First-principles data

We ran r2SCAN with the coupling to phonons on Pt5PaSi [P4/mmm] and found that its electronic specific heat coefficient γ calculated with r2SCAN is 13.93 mJ/(mol K²).
We ran r2SCAN with the coupling to phonons on Ir2CaSi2 [I4/mmm] and found that its electronic specific heat coefficient γ calculated with r2SCAN is 3.60 mJ/(mol K²).